{"compound": "cubic Rb2CrF6", "space_group": "Fm-3m", "system": "neutral point defect V_F, 36-atom cell, from the pure elements", "method": "r2SCAN meta-GGA", "remark": "doubtful: the reference from which the result counts may be unsound", "formation energy [eV]": 2.23}
{"compound": "monoclinic Cu2BiO4", "space_group": "C2/c", "system": "point defect Sb_Bi, 1 in 4", "method": "AM05", "density of states within about 0.4 eV of the Fermi level [states/eV per atom]": 0.464, "spin polarisation near the Fermi level [%]": 2.84, "net spin moment of the cell [μB]": 2.029, "largest spin moment on one atom [μB]": 0.318}
{"compound": "SrPd3Au2", "space_group": "P6/mmm", "system": "neutral Sr interstitial, 36-atom cell", "method": "HSE06 hybrid DFT", "density of states within about 0.4 eV of the Fermi level [states/eV per atom]": 0.277}
{"compound": "SbAsO3", "system": "sheet", "method": "MGGAC", "ionization potential [eV]": 6.66}
{"compound": "monoclinic Ge8S3Se3Te2", "space_group": "Cm", "method": "rVV10", "formation energy [eV per atom]": -0.25}
{"compound": "YRuIrSi2", "space_group": "I-4m2", "system": "neutral Ru vacancy, 25-atom cell, from the pure elements", "method": "optB86b-vdW", "remark": "doubtful: it includes the strain energy of another functional's geometry", "formation energy [eV]": 2.08}
{"compound": "orthorhombic NbW2Mo4", "space_group": "Fmmm", "system": "(110)-oriented surface, 6.4 Å film", "method": "DFT-LDA", "remark": "doubtful: it includes the strain energy of another functional's geometry", "surface energy [J/m²]": 3.76}
{"compound": "rhombohedral Au6AgSn8", "space_group": "R-3", "system": "(11-20)-oriented surface, 8.1 Å film", "method": "HISS", "work function [eV]": 4.44}
{"compound": "trigonal Ba2MgSn6", "space_group": "P-3m1", "system": "(11-20)-oriented surface, 13.9 Å film", "method": "r2SCAN+D3(BJ)-ATM", "density of states within about 0.2 eV of the Fermi level [states/eV per atom]": 0.393}
{"compound": "TiMnIrZn", "system": "(110) film, about 8 Å thick", "method": "DFT (PBEsol)", "net magnetic moment [μB per atom]": 0.64}
{"compound": "hexagonal barium silicide", "space_group": "P6/mmm", "system": "point defect Au_Si, 1 in 24", "method": "HSE06 hybrid DFT", "remark": "doubtful: the cells may differ in a second way, such as a distortion that only some of them made, so their differences needn't come from the stated change", "density of states within about 0.4 eV of the Fermi level [states/eV per atom]": 0.365}
{"compound": "orthorhombic Sc3GeTe2", "space_group": "Fddd", "system": "(010)-oriented surface, 8.5 Å film", "method": "r2SCAN+SOC", "work function [eV]": 3.54}
{"compound": "orthorhombic Cd2HgS3", "space_group": "Cmc21", "system": "(010)-oriented surface, 7.2 Å film", "method": "vdW-DF2", "calculated band gap [eV]": 1.46}
{"compound": "tetragonal CsCuF3", "space_group": "I4/mcm", "system": "neutral point defect H_i, 30-atom cell", "method": "HSE06 hybrid DFT", "density of states within about 0.4 eV of the Fermi level [states/eV per atom]": 0.162}
{"compound": "tetragonal Y2GeMoO8", "space_group": "I-4", "system": "point defect In_Ge, 1 in 4", "method": "r2SCAN meta-GGA", "lattice constant a [Å]": 5.136, "lattice constant c [Å]": 11.08, "mean distance from the doped site to its 4 nearest neighbours [Å]": 2.046, "change in volume per atom [%]": 2.057}
{"compound": "rhombohedral SrMg2Au4Al", "space_group": "R-3m", "method": "BEEF-vdW", "density of states within about 0.4 eV of the Fermi level [states/eV per atom]": 0.362}
{"compound": "monoclinic Ba2ThCu2S5", "space_group": "C2/m", "system": "neutral point defect V_S (site 3 of 3), 30-atom cell, from the pure elements", "method": "SG4", "remark": "doubtful: it includes the strain energy of another functional's geometry", "formation energy [eV]": 4.18}
{"compound": "tetragonal Mg2AgGaS4", "space_group": "I-42m", "system": "point defect Cl_S, 1 in 16", "method": "HSE06 hybrid DFT", "calculated widest gap near the Fermi level [eV]": 1.834, "calculated gap between filled and empty levels [eV]": 0.854, "net spin moment of the cell [μB]": 0.999, "largest spin moment on one atom [μB]": 0.328}
{"compound": "tetragonal LaPd4Al2", "space_group": "I4/mmm", "method": "DFT-LDA", "calculated band gap [eV]": 0.00}
{"compound": "W2STe3", "space_group": "Pm", "method": "r2SCAN+rVV10", "density of states within about 0.4 eV of the Fermi level [states/eV per atom]": 0.218}
{"compound": "Sc4HfAl2", "space_group": "R-3m", "method": "r2SCAN meta-GGA", "density of states within about 0.2 eV of the Fermi level [states/eV per atom]": 0.953}
{"compound": "Pd2Ge", "space_group": "P31m", "system": "Au substituting for Pd (11-fold site), 1 in 18", "method": "DFT (PBEsol)", "density of states within about 0.4 eV of the Fermi level [states/eV per atom]": 0.200}
{"compound": "VRh2Pt", "space_group": "Ama2", "system": "(100) surface, 4.3 Å film", "method": "HSE06 hybrid DFT", "remark": "doubtful: it includes the strain energy of another functional's geometry", "surface energy [J/m²]": 2.20}
{"compound": "orthorhombic MgLa2Zn4In3", "space_group": "C222", "method": "DFT (PBEsol)", "density of states within about 0.4 eV of the Fermi level [states/eV per atom]": 0.399}
{"compound": "Cu2ZnSnS4", "space_group": "Pmn21", "system": "Se substituting for S (site 1 of 3), 1 in 16", "method": "DFT (PBEsol)", "substitution energy [eV]": 0.32}
{"compound": "tetragonal TiTaSb", "space_group": "I4/mmm", "method": "r2SCAN meta-GGA", "density of states within about 0.2 eV of the Fermi level [states/eV per atom]": 0.574}
{"compound": "monoclinic Sc4CN", "space_group": "P2/m", "system": "neutral point defect C_N, 24-atom cell, from the pure elements", "method": "DFT (PBEsol)", "formation energy [eV]": 2.72}
{"compound": "tetragonal Sc3Pt2Au", "space_group": "P4/mmm", "system": "neutral point defect V_Sc (8-fold site), 24-atom cell", "method": "r2SCAN meta-GGA", "density of states within about 0.4 eV of the Fermi level [states/eV per atom]": 0.552}
{"compound": "Ba3ZrTi2O9", "space_group": "Amm2", "system": "H substituting for O (next to 1 Ti), 1 in 18", "method": "SevenNet-l3i5 (machine-learned potential)", "substitution energy [eV]": 4.10}
{"compound": "monoclinic PdZrWSe6", "space_group": "Cm", "system": "sheet, 1 layer", "method": "rVV10", "remark": "doubtful", "work function [eV]": 5.52}
{"compound": "hexagonal TiAuAl", "space_group": "P-6m2", "method": "EAM (force field)", "remark": "doubtful: it relaxed to a cell whose proportions differ from the given one's by over 8%; without LO-TO splitting", "highest zone-center phonon frequency [cm⁻¹]": 243}
{"compound": "Ni2AuSn4", "space_group": "R-3m", "system": "(11-20) surface, 6.3 Å film", "method": "HSE06 hybrid DFT", "calculated band gap [eV]": 0.00}